DFT results

Q: What does r²SCAN give for an O atom (bonded to 1 In, 1 Ga and 1 Zn; 2.67 Å from the defect) at interstitial H (charge +1; as a hydroxyl; nearest metals Zn at 2.3 Å, Ga at 2.4 Å, In at 2.5 Å, In at 2.8 Å and Zn at 3.0 Å) in amorphous InGaZnO4 (cooled at 3 K/ps) (remark: not checked against measurements; a learned potential made the glass; includes a lasting rearrangement of the glass; without the cell's charged background, about 0.2 eV higher per unit of positive charge; with the core hole its sign may differ)?
A: The O 1s binding energy shift in the initial-state approximation, relative to the O mean in the pristine film is -0.03 eV and the initial-state O 1s core-level binding energy shift relative to the same atom in the defect-free structure is 0.18 eV.

Task: estimate the r²SCAN result for an O atom (bonded to 2 Ga and 1 Zn; 2.73 Å from the defect) at an O vacancy holding two H (charge 0; as two H on metals; the missing O was bonded to 2 Ga and 1 Zn; nearest metals Ga at 1.7 Å, Zn at 2.0 Å, Ga at 2.0 Å, Ga at 3.1 Å and In at 3.4 Å) in amorphous oxide with a metal composition of In:Ga:Zn = 1:3:2 (remark: not checked against measurements; a learned potential made the glass; with the core hole its sign may differ).
Answer: O 1s binding energy shift in the initial-state approximation, relative to the O mean in the pristine film 0.10 eV and initial-state O 1s core-level binding energy shift relative to the same atom in the defect-free structure -0.03 eV

Task: estimate the r²SCAN result for an O atom (bonded to 2 In, 1 Ga and 1 Zn; 3.86 Å from the defect) at interstitial H (charge +1; as a hydroxyl; nearest metals Zn at 2.2 Å, Zn at 2.6 Å, In at 2.6 Å, In at 2.7 Å and In at 2.8 Å) in amorphous oxide with a metal composition of In:Ga:Zn = 4:2:3 (remark: not checked against measurements; a learned potential made the glass; without the cell's charged background, about 0.2 eV higher per unit of positive charge; with the core hole its sign may differ).
Answer: O 1s binding energy shift in the initial-state approximation, relative to the O mean in the pristine film 0.31 eV and initial-state O 1s core-level binding energy shift relative to the same atom in the defect-free structure 0.01 eV

Task: estimate the r²SCAN result for an O atom (bonded to 4 In; 3.00 Å from the defect) at an O vacancy holding two H (charge 0; as two H on metals; the missing O was bonded to 3 In; nearest metals In at 1.7 Å, In at 2.3 Å, In at 2.3 Å, In at 3.1 Å and In at 3.6 Å) in amorphous In-Ga-Zn oxide (In:Ga:Zn = 10:1:1) (remark: not checked against measurements; a learned potential made the glass; with the core hole its sign may differ).
Answer: O 1s binding energy shift in the initial-state approximation, relative to the O mean in the pristine film 0.14 eV and initial-state O 1s core-level binding energy shift relative to the same atom in the defect-free structure 0.09 eV

Q: What does r²SCAN give for an O atom (bonded to 1 In, 1 Ga and 1 Zn; 2.83 Å from the defect) at an O vacancy holding one H (charge +1; as H on metal; the missing O was bonded to 1 In, 1 Ga and 2 Zn; nearest metals Zn at 1.9 Å, In at 2.0 Å, Ga at 2.9 Å, Zn at 3.5 Å and Zn at 3.6 Å) in amorphous oxide with a metal composition of In:Ga:Zn = 5:1:6 (remark: not checked against measurements; a learned potential made the glass; includes a lasting rearrangement of the glass; without the cell's charged background, about 0.2 eV higher per unit of positive charge; with the core hole its sign may differ)?
A: The O 1s binding energy shift in the initial-state approximation, relative to the O mean in the pristine film is -0.21 eV and the initial-state O 1s core-level binding energy shift relative to the same atom in the defect-free structure is -0.06 eV.

Task: estimate the r²SCAN result for an O atom (of a hydroxyl; neighbours Ga at 1.89 Å (which has 4 O), In at 2.16 Å (6 O); H at 1.010 Å; 1.01 Å from the defect) at interstitial H (charge -1; as a hydroxyl; nearest metals Ga at 2.4 Å, Ga at 2.5 Å, In at 2.6 Å, Zn at 3.0 Å and In at 3.1 Å) in amorphous oxide with a metal composition of In:Ga:Zn = 5:1:3 (remark: not checked against measurements; a learned potential made the glass; it may ionize in a larger cell; metals trap two of the electrons, and in HSE06 such forms are almost never as stable as charge +1; includes a lasting rearrangement of the glass; without the cell's charged background, about 0.2 eV higher per unit of positive charge; with the core hole its sign may differ).
Answer: O 1s binding energy shift in the initial-state approximation, relative to the O mean in the pristine film 1.00 eV and initial-state O 1s core-level binding energy shift relative to the same atom in the defect-free structure 1.05 eV

Task: estimate the r²SCAN result for an O atom (bonded to 2 In and 1 Ga; 2.78 Å from the defect) at interstitial H (charge -1; as a hydroxyl; nearest metals In at 2.6 Å, In at 2.6 Å, In at 3.2 Å, Ga at 3.2 Å and In at 3.3 Å) in non-crystalline In-Ga oxide of metal composition In:Ga = 3:1 (remark: not checked against measurements; a learned potential made the glass; it may ionize in a larger cell; metals trap two of the electrons, and in HSE06 such forms are almost never as stable as charge +1; without the cell's charged background, about 0.2 eV higher per unit of positive charge; with the core hole its sign may differ).
Answer: O 1s binding energy shift in the initial-state approximation, relative to the O mean in the pristine film -0.01 eV and initial-state O 1s core-level binding energy shift relative to the same atom in the defect-free structure 0.16 eV

Q: What does r²SCAN give for an O atom (bonded to 1 In, 1 Ga and 1 Zn; 3.41 Å from the defect) at an O vacancy (charge +2; the missing O was bonded to 2 In and 2 Zn; nearest metals In at 2.0 Å, Zn at 2.4 Å, In at 2.5 Å, Zn at 3.2 Å and Zn at 3.3 Å) in amorphous In-Ga-Zn oxide (In:Ga:Zn = 1:1:2) (remark: not checked against measurements; a learned potential made the glass; includes a lasting rearrangement of the glass; without the cell's charged background, about 0.2 eV higher per unit of positive charge; with the core hole its sign may differ)?
A: The O 1s binding energy shift in the initial-state approximation, relative to the O mean in the pristine film is -0.20 eV and the initial-state O 1s core-level binding energy shift relative to the same atom in the defect-free structure is 0.18 eV.